We ran DFT-r2SCAN on Si₃Ge (P-4m2) doped with arsenic to 3.8×10²⁰ cm⁻³ (3.12% of the germanium sites) (ordered alloy, periodic array of neutral dopants, at the undoped r2SCAN lattice, no spin-orbit coupling) (remark: not checked against measurements) and found that its Fermi level above the conduction band edge (undoped host with as many electrons in rigid bands) is 0.299 eV and its density of states at the Fermi level (undoped host with as many electrons in rigid bands) is 3.1e+21 per eV per cm³. We ran rev-vdW-DF2 on nitrogen adatom layer on the silicon-terminated TaSi₂(101̄2) surface (1.53 nm² cell) (remark: the surface itself rearranges; at best metastable in rev-vdW-DF2; lies above a mixture of thinner and denser layers in rev-vdW-DF2; may be far too high, as forms that rebuild the surface were set aside) and found that its work function (11.1 per nm²) is 4.92 eV, its mean Bader charge per adsorbate (11.1 per nm²) is -1.91 e, its work function (13.8 per nm²) is 5.42 eV and its mean Bader charge per adsorbate (13.8 per nm²) is -1.98 e. We ran ωB97X-D3(BJ) on gaseous SiMe2(iPr) (name: isopropyldimethylsilicon) and found that its Hirshfeld charge on the Si atom is 0.26 e, its Hirshfeld charge on each methyl ligand is -0.09 e, its Hirshfeld charge on the isopropyl ligand is -0.08 e, its Hirshfeld spin population on the Si atom is 0.75, its Hirshfeld spin population on each methyl ligand is 0.08 and its Hirshfeld spin population on the isopropyl ligand is 0.09. We ran rev-vdW-DF2 on the reaction AlH(CH3)F* → AlHF* + CH3* on Al-terminated γ-TiAl(110) and found that its Al-C distance in the transition state (breaking bond) is 3.57 Å, its magnitude of the transition state's imaginary frequency (rigid slab) is 55 cm-1, its net Bader charge on the adsorbate in the transition state is -1.54 e and its zero-point correction to the forward barrier is -0.02 eV. When a Sb-for-Zn substitution in wurtzite zinc oxide (charge +1, no free-carrier scattering, 1e20 defects/cm³, 300 K, relaxation-time approximation) is calculated with r²SCAN + T-matrix and Boltzmann transport (remark: this method missed its lab check on dopants that give free carriers; the defect's scattering is probably a little low), the phonon frequency (below which 50% of the heat is carried) is 2.9 THz and the phonon mean free path (below which 50% of the heat is carried) is 25 nm. We ran r²SCAN+rVV10//rev-vdW-DF2 on CH₃O adsorbed on Ru(0001) with an O precoverage of 11.8 nm⁻² (1.02 nm² cell) (remark: the same calculation in rev-vdW-DF2 missed its lab check on clean surfaces) and found that its formation energy (against CH4(g), H2O(g) and H2(g)) is 0.91 eV and its change in adsorption energy from the clean surface (positive if weaker) is 0.59 eV. We ran RPBE ΔSCF on r²SCAN+rVV10 geometries on an I atom (bonded to Hf, and to Al and 2 Ru of the surface; one of 2 alike) of intact adsorbed HfI4 on bare RuAl(110) (coverage 1.00 per nm²) (remark: not checked against measurements; partly dissociated, with a bond stretched by over 18%) and found that its core-level I 3d5/2 binding-energy shift (relative to I bonded to Hf in gaseous HfI4, after adding the adsorbate-free surface's work function) is -1.71 eV. We ran r²SCAN+rVV10 on rescaled PBEsol geometries on the (3 1̄ 1) facet of nickel monoaluminide (NiAl) (space group Pm3̄m) (unreconstructed, vicinal to Al-ended (100), second lowest-energy edge termination in PBEsol at midway chemical potentials, whose least coordinated atom is Al with 6 neighbours, stoichiometric) (remark: not checked against measurements) and found that its surface energy (chemical potentials midway between the pure elements' limits) is 2.43 J/m². We ran r²SCAN with HSE06 band edges on a Nb-for-Zr substitution in t-zirconium dioxide (in the growth that favours it most, with chemical potentials relative to the elements of -0.85 eV for Nb and -3.63 eV for Zr) (remark: not checked against measurements) and found that its formation energy with Fermi level at valence band top (charge +1) is -3.68 eV, its formation energy with Fermi level at valence band top (charge 0) is 0.56 eV, its formation energy with Fermi level at valence band top (charge -1) is 5.21 eV and its formation energy with Fermi level in mid gap is -0.83 eV. When the Si–N scission of a water-solvated silicon nitride cluster (Si(NHSiH₃)(OH)₂-NHSiH₃) by HF in combination with the H₃O⁺ cation (3 further explicit waters, etchant at 1 mol/L, its parts already together, associative path) is calculated with PBE0-D3(BJ)/SMD//B3LYP-D4 (remark: this method missed its lab check; no saddle was found, so a constrained structure stands in for it), the Gibbs energy of the third transition state relative to the separated reactants (Si-N breaks, 25 °C) is -3.2 kJ/mol. We ran r²SCAN ΔSCF on r²SCAN+rVV10 geometries on a surface Ga atom (bonded to 3 O, and to C of the adsorbate; 1.9 Å below the adsorbate-free surface's top heavy atom) beside reacted AlMe3 (split into C2H6Al (on O) and CH3 (on Ga)) on amorphous InGaZnO4 with 6.9 OH per nm² (coverage 0.86 per nm²) (remark: its lab check passed, but had no case like this; one small patch, and a learned potential made the glass; the surface is metastable, as it has a lower form; its calibration, in a metal, may not carry over; other products may be lower) and found that its core-level Ga 2p3/2 binding energy (from the vacuum level of the adsorbate-free surface, calibrated to one measured line) is 1121.61 eV. When a Ga atom (bonded to 3 N at 2.02 to 2.06 Å and 1 Si at 2.62 Å; 1.6 Å from the defect's centre; 0.3 Å into the GaN from the interface at the Ga face (0001) of GaN) at an O vacancy (charge 0; 1.2 Å into the amorphous SiO2 from the interface at the Ga face (0001) of GaN) in a stack of SiO₂/GaN stack with interfaces on the polar GaN faces is calculated with HSE06 ΔSCF (remark: atoms' shifts narrowly missed their lab check; one small model of the interface), the core-level Ga 2p binding-energy shift (relative to the mean line inside the GaN without the defect) is -0.07 eV. When a surface Al atom (bonded to 5 O; 0.7 Å below the adsorbate-free surface's top heavy atom) beside reacted AlMe3 (split into CH3Al (on O) and 2 × CH3 (on Al)) on clean (0001) face of Al₂O₃ in the alpha phase (coverage 0.73 per nm²) is calculated with r²SCAN ΔSCF on r²SCAN+rVV10 geometries (remark: its lab check passed, but had no case like this; other products may be lower), the core-level Al 2p3/2 binding-energy shift (relative to the substrate's own line) is 0.00 eV, the initial-state part of the Al 2p3/2 shift (relative to the substrate's own line) is -0.19 eV and the final-state (screening) part of the Al 2p3/2 shift (relative to the substrate's own line) is 0.19 eV. When the reaction O-H* + HfI4 → O-HfI3* + HI at a full inhibitor layer of bis(dimethylamino)dimethylsilane (bound by SiMe2(NMe2)2 + H* → SiC4H12N* + C2H7N; 1.7 per nm²), less one molecule per cell, on OH-terminated amorphous HfO₂ (6.7 OH nm⁻²) (1.19 nm² cell, gas at 10 Pa) is calculated with transition-state theory on r²SCAN+rVV10 (remark: not checked against measurements; one patch of a glass that a learned potential made; other bonds change too; with estimated vibrations), the Arrhenius activation energy of desorption of the gaseous product (250 °C) is 0.55 eV, the log10 of the prefactor of desorption of the gaseous product in s⁻¹ (250 °C) is 15.5 and the log10 of the rate constant of desorption of the gaseous product in s⁻¹ (250 °C) is 10.2. When atomic Cl adsorbed on Si(100)-(2×1), with one H on each dimer atom (coverage 0.85 per nm²) is calculated with HSE06-D3//r²SCAN+rVV10 (remark: not checked against measurements; a bond of the surface opens), the adsorption energy (negative if bound) is -2.04 eV and the adsorption energy (against half a free Cl2 molecule) is -0.73 eV. When the reaction Ir(MeCp)(cod)* → Ir(MeCp)* + cod* on Ir(211) (cod: 1,5-cyclooctadiene) is calculated with r²SCAN+rVV10//rev-vdW-DF2 (remark: this method puts whole depositions too far uphill), the reaction energy (each species adsorbed separately) is -1.58 eV.